Calculated properties

When a nitrogen-on-gallium antisite defect (N_Ga) in alpha-gallium nitride (spin-polarized, total moment 1 μB at charge state -1 and 2 μB at charge state -2) is calculated with HISS (remark: the spin is unsure), the configuration-coordinate difference ΔQ between the q = -1 and q = -2 equilibrium geometries is 1.71 amu^½ Å and the maximum ionic displacement between the -1 and -2 charge states is 0.13 Å. We ran r²SCAN on a Zn atom (bonded to 4 O; 2.34 Å from the defect) at interstitial H (charge -1; as H on metal; nearest metals In at 1.8 Å, Ga at 2.2 Å, Zn at 2.3 Å, In at 3.1 Å and In at 3.3 Å) in amorphous In-Ga-Zn-O (In:Ga:Zn = 3:1:2) (remark: such values missed their lab check; a learned potential made the glass; usually not the lowest form at this charge) and found that its electric quadrupole interaction constant C_Q(⁶⁷Zn) is 13.7 MHz and its asymmetry ηQ of the quadrupole coupling tensor is 0.07. When a germanium–vacancy defect pair (Ge_Al–V_O) in alpha-alumina (charge 0, spin 1/2, about C1 symmetry, nucleus: O with 4 Al at 1.86 to 1.99 Å, 3.82 Å from the atom with the most spin) is calculated with r²SCAN on HSE06 geometries, the ¹⁷O CQ is 2.32 MHz and the net spin within the atom's Voronoi cell is 0.036 electrons. When aqueous-phase silicon–nitrogen bond hydrolysis assisted by H2SO4 in silicon nitride modeled as the Si(NH2)3-N(SiH3)2 cluster (with 3 extra water molecules treated explicitly, 1 mol L⁻¹ preassembled etchant, via an associative pathway) is calculated with LC-ωPBE-D3(BJ)/SMD//B3LYP-D4 (remark: this method missed its lab check; in ωB97M-V/SMD it lies below a neighboring minimum, so is no barrier from that side), the Gibbs free energy of the second transition state (H transfer) relative to the separated reactants at 25 °C is -55.2 kJ/mol. We ran transition-state theory on r²SCAN+rVV10 on MoF6 adsorbed on amorphous HfO2 with 6.7 F per nm² (1.19 nm² cell) (remark: not checked against measurements; includes a rearrangement of the surface; one patch of a glass that a learned potential made; the slab has a lower form) and found that its Arrhenius activation energy of molecular desorption at 250 °C is 1.61 eV, its log10 of the frequency factor for molecular desorption in s⁻¹ at 250 °C is 18.0, its log10 k_des (k_des in s⁻¹) for desorption of the intact molecule at 150 °C is -1.1, its log10 k_des (k_des in s⁻¹) for desorption of the intact molecule at 250 °C is 2.6, its log10 k_des (k_des in s⁻¹) for desorption of the intact molecule at 350 °C is 5.0 and its log10 k_des (k_des in s⁻¹) for desorption of the intact molecule at 450 °C is 6.8. We ran HSE06-D3(BJ)//r²SCAN+rVV10 on the reaction Li* + F* + SiCl4(g) → LiCl* + SiFCl3(g) at a top Li atom (originally bonded to 5 F) on LiF(100) (1.18 nm² cell) (remark: not checked against measurements) and found that its reaction energy of the ligand's uptake is -0.34 eV. When gaseous Ru(acac)2(CO)2⁻ (doublet, anion of: bis(acetylacetonato)dicarbonylruthenium) is calculated with ωB97X-D3(BJ), the zero-point energy is 6.581 eV. When a C atom (bonded to 3 H and C) of intact adsorbed acetic acid on pristine W(110) (at a coverage of 0.88/nm²) is calculated with r²SCAN ΔSCF on r²SCAN+rVV10 geometries (remark: its lab check passed, but had no case like this; at best metastable, as a reacted form is lower), the carbon 1s electron binding energy below the Fermi level after calibration against a single experimental peak is 284.82 eV. We ran GGA-PBEsol on GaN (wurtzite), B content 16.7% of cation sites (fully relaxed, single Ga40B8N48 SQS, single domain) (remark: the same calculation in r2SCAN+rVV10 missed its lab check) and found that its d31 is -0.7 pm/V and its d15 is -2.3 pm/V. We ran RPBE//rev-vdW-DF2 on the reaction CH3CHCH2N(CH3)CH3* → CH3CCH2N(CH3)CH3* + H* on Ni/Si-terminated NiSi(111) (remark: not checked against measurements) and found that its reaction energy E_rxn, non-interacting separate adsorbates is 0.06 eV. We ran rev-vdW-DF2 on the reaction NH* → H* + N* on Al/Ni-terminated NiAl(110) precovered with 10.7 O per nm² (periodic surface cell of 0.94 square nanometres) (remark: the surface itself rearranges) and found that its d(N–H) at the transition state for the bond being cleaved is 1.59 Å, its TS imaginary mode frequency with a frozen slab (absolute value) is 1006 cm^-1, its net Bader charge of the adsorbate at the transition state is -1.69 e and its ZPE correction to the forward barrier is -0.17 eV. We ran r²SCAN+rVV10 on t-phase Hf0.5Zr0.5O2 (space group P42/nmc) with 3.12 cation% Ce (unstressed, disorder represented by a single Zr16Hf15CeO64 quasirandom cell) (remark: this method missed its lab check) and found that its total energy difference with respect to the polar Pca2_1 polymorph is 46.4 meV per formula unit.